We ran DFT-HSE06 on CaBa2SbBr2Cl in P4/mmm and found that its C13 is 8.26 GPa, its C33 is 75.57 GPa, its C44 is 10.43 GPa, its ν (Hill average) is 0.250, its longitudinal sound velocity vl (polycrystalline) is 3.538 km/s and its aggregate shear-wave velocity VS is 2.043 km/s.

We ran DFT-PBEsol on ZnIr2Zr in P4/mmm and found that its C13 is 191.8 GPa, its C33 is 309.5 GPa, its C44 is 98.68 GPa, its ν (Hill average) is 0.331, its longitudinal sound velocity vl (polycrystalline) is 4.805 km/s and its aggregate shear-wave velocity VS is 2.417 km/s.

We ran DFT-r2SCAN on ScYN2 in P-3m1 and found that its C13 is 88.88 GPa, its C33 is 389.7 GPa, its C44 is 139.4 GPa, its ν (Hill average) is 0.201, its longitudinal sound velocity vl (polycrystalline) is 8.518 km/s and its aggregate shear-wave velocity VS is 5.211 km/s.

When CrAu2Pd in P4/mmm is calculated with DFT-HSE06, the C13 is 120.2 GPa, the C33 is 182.1 GPa, the C44 is 73.04 GPa, the largest atomic spin magnetic moment is 4.058 μB, the ν (Hill average) is 0.340 and the longitudinal sound velocity vl (polycrystalline) is 3.772 km/s.

When BiAuTe2 in R-3m is calculated with rev-vdW-DF2, the C13 is 51.14 GPa, the C33 is 75.38 GPa, the C44 is 25.37 GPa, the ν (Hill average) is 0.364, the longitudinal sound velocity vl (polycrystalline) is 2.982 km/s and the aggregate shear-wave velocity VS is 1.377 km/s.

When Ni2Nb in I4/mmm is calculated with BLYP, the C13 is 115.8 GPa, the C33 is 317.2 GPa, the C44 is 55.62 GPa and the ν (Hill average) is 0.367.

We ran DFT-PBEsol on KGaSnS4 in I-4 and found that its C13 is 12.45 GPa, its C33 is 22.08 GPa, its C44 is 8.72 GPa, its ν (Hill average) is 0.279, its longitudinal sound velocity vl (polycrystalline) is 3.258 km/s and its aggregate shear-wave velocity VS is 1.804 km/s.

We ran DFT-PBEsol on ZrAl2BaO6 in P-3m1 and found that its C13 is 135.6 GPa, its C33 is 326.9 GPa, its C44 is 82.73 GPa, its ν (Hill average) is 0.343, its longitudinal sound velocity vl (polycrystalline) is 6.629 km/s and its aggregate shear-wave velocity VS is 3.243 km/s.

When W2Ru2GeSi7 in P4mm is calculated with DFT-PBEsol, the C13 is 120.1 GPa, the C33 is 473.1 GPa, the C44 is 136.5 GPa, the largest atomic spin magnetic moment is 0.138 μB, the ν (Hill average) is 0.266 and the longitudinal sound velocity vl (polycrystalline) is 6.589 km/s.

We ran DFT (LDA) on Bi2CaS4 in R-3m and found that its C13 is 30.03 GPa, its C33 is 57.90 GPa, its C44 is 34.26 GPa and its ν (Hill average) is 0.241.

We ran DFT-PBEsol on InHfS2 in R-3m and found that its C13 is 6.03 GPa, its C33 is 97.34 GPa, its C44 is 2.36 GPa, its unscreened plasma energy averaged over polarisation directions is 4.492 eV, its bare in-plane plasma frequency ωp,ab is 5.249 eV and its intraband plasma frequency ωp (E ∥ c) is 2.333 eV.

We ran DFT-PBEsol on LaAlCO in R-3m and found that its C13 is 100.5 GPa, its C33 is 224.6 GPa, its C44 is 95.02 GPa, its ν (Hill average) is 0.265, its longitudinal sound velocity vl (polycrystalline) is 6.729 km/s and its aggregate shear-wave velocity VS is 3.808 km/s.

We ran DFT-PBEsol on CoRh3Ca2 in R-3m and found that its C13 is 87.69 GPa, its C33 is 210.0 GPa, its C44 is 38.70 GPa, its largest atomic spin magnetic moment is 1.359 μB, its ν (Hill average) is 0.328 and its longitudinal sound velocity vl (polycrystalline) is 5.139 km/s.

We ran DFT-PBEsol on CdCu2GeS4 in I-42m and found that its C13 is 67.11 GPa, its C33 is 99.49 GPa, its C44 is 40.06 GPa, its ν (Hill average) is 0.336, its longitudinal sound velocity vl (polycrystalline) is 5.038 km/s and its aggregate shear-wave velocity VS is 2.503 km/s.

We ran DFT-HSE06 on Zn2TiGe in P4/mmm and found that its C13 is 63.78 GPa, its C33 is 188.2 GPa, its C44 is 70.36 GPa, its ν (Hill average) is 0.250, its longitudinal sound velocity vl (polycrystalline) is 5.397 km/s and its aggregate shear-wave velocity VS is 3.115 km/s.

When Al2In2Sc3N7 in R-3m is calculated with DFT-PBEsol, the C13 is 97.69 GPa, the C33 is 450.7 GPa, the C44 is 131.2 GPa, the ν (Hill average) is 0.231, the longitudinal sound velocity vl (polycrystalline) is 8.363 km/s and the aggregate shear-wave velocity VS is 4.948 km/s.

We ran DFT-PBEsol on Al2CuAsTe2 in I-4m2 and found that its C13 is 49.35 GPa, its C33 is 87.50 GPa, its C44 is 37.55 GPa, its ν (Hill average) is 0.300, its longitudinal sound velocity vl (polycrystalline) is 4.554 km/s and its aggregate shear-wave velocity VS is 2.435 km/s.

When Sn2PtFeNb2 in I-42d is calculated with DFT-PBEsol, the C13 is 118.8 GPa, the C33 is 278.9 GPa, the C44 is 69.81 GPa, the ν (Hill average) is 0.321, the longitudinal sound velocity vl (polycrystalline) is 5.160 km/s and the aggregate shear-wave velocity VS is 2.648 km/s.

When ZnCdMg2Se4 in R3m is calculated with DFT-PBEsol, the C13 is 35.52 GPa, the C33 is 87.17 GPa, the C44 is 13.90 GPa, the ν (Hill average) is 0.353, the longitudinal sound velocity vl (polycrystalline) is 4.112 km/s and the aggregate shear-wave velocity VS is 1.959 km/s.

We ran DFT-PBEsol on SnRbAs in R3m and found that its C13 is 13.15 GPa, its C33 is 51.06 GPa, its C44 is 15.96 GPa, its ν (Hill average) is 0.242, its longitudinal sound velocity vl (polycrystalline) is 3.288 km/s and its aggregate shear-wave velocity VS is 1.918 km/s.

When ZnNi2V in P4/mmm is calculated with DFT-HSE06, the C13 is 137.5 GPa, the C33 is 276.9 GPa, the C44 is 118.9 GPa, the ν (Hill average) is 0.297, the longitudinal sound velocity vl (polycrystalline) is 6.051 km/s and the aggregate shear-wave velocity VS is 3.249 km/s.

When AlMnCr in I4mm is calculated with DFT-HSE06, the C13 is 143.9 GPa, the C33 is 342.8 GPa, the C44 is 147.2 GPa, the ν (Hill average) is 0.225, the longitudinal sound velocity vl (polycrystalline) is 8.047 km/s and the aggregate shear-wave velocity VS is 4.796 km/s.

When InZn2LiSe4 in I-42m is calculated with HISS, the C13 is 41.78 GPa, the C33 is 74.78 GPa, the C44 is 31.55 GPa, the ν (Hill average) is 0.302, the longitudinal sound velocity vl (polycrystalline) is 4.094 km/s and the aggregate shear-wave velocity VS is 2.180 km/s.

We ran DFT-PBEsol on AlZnSbTe in R3m and found that its C13 is 28.92 GPa, its C33 is 99.05 GPa, its C44 is 23.60 GPa, its ν (Hill average) is 0.282, its longitudinal sound velocity vl (polycrystalline) is 4.196 km/s and its aggregate shear-wave velocity VS is 2.313 km/s.

When TiZr2Sb in P4/mmm is calculated with DFT-PBEsol, the C13 is 96.78 GPa, the C33 is 177.0 GPa, the C44 is 73.40 GPa, the unscreened plasma energy averaged over polarisation directions is 4.447 eV, the bare in-plane plasma frequency ωp,ab is 4.495 eV and the intraband plasma frequency ωp (E ∥ c) is 4.349 eV.

When HfLu2MgO6 in R-3 is calculated with HSEsol, the C13 is 38.51 GPa, the C33 is 136.3 GPa, the C44 is 48.16 GPa, the ν (Hill average) is 0.241, the longitudinal sound velocity vl (polycrystalline) is 5.036 km/s and the aggregate shear-wave velocity VS is 2.943 km/s.

We ran DFT (LDA) on GaMnV in I4mm and found that its C13 is 161.0 GPa, its C33 is 309.8 GPa, its C44 is 100.3 GPa, its ν (Hill average) is 0.301, its longitudinal sound velocity vl (polycrystalline) is 6.593 km/s and its aggregate shear-wave velocity VS is 3.517 km/s.

When Zn2Cd3S3Se2 in R3m is calculated with DFT-PBEsol, the C13 is 43.08 GPa, the C33 is 107.4 GPa, the C44 is 17.86 GPa, the ν (Hill average) is 0.350, the longitudinal sound velocity vl (polycrystalline) is 4.245 km/s and the aggregate shear-wave velocity VS is 2.040 km/s.

We ran DFT-PBEsol on Zn7SeTe6 in R3m and found that its C13 is 30.03 GPa, its C33 is 96.10 GPa, its C44 is 21.52 GPa, its ν (Hill average) is 0.295, its longitudinal sound velocity vl (polycrystalline) is 3.851 km/s and its aggregate shear-wave velocity VS is 2.075 km/s.

When ZnSr2O2Cl2 in I4/mmm is calculated with DFT-PBEsol, the C13 is 31.76 GPa, the C33 is 75.16 GPa, the C44 is 28.45 GPa, the ν (Hill average) is 0.271, the longitudinal sound velocity vl (polycrystalline) is 4.910 km/s and the aggregate shear-wave velocity VS is 2.753 km/s.

We ran DFT-PBEsol on AlAgPd2 in P4/mmm and found that its C13 is 138.9 GPa, its C33 is 192.6 GPa, its C44 is 80.68 GPa, its unscreened plasma energy averaged over polarisation directions is 6.813 eV, its bare in-plane plasma frequency ωp,ab is 6.206 eV and its intraband plasma frequency ωp (E ∥ c) is 7.888 eV.

When InTa3 in P4/mmm is calculated with DFT-HSE06, the C13 is 120.7 GPa, the C33 is 238.1 GPa, the C44 is 106.6 GPa, the ν (Hill average) is 0.282, the longitudinal sound velocity vl (polycrystalline) is 4.430 km/s and the aggregate shear-wave velocity VS is 2.440 km/s.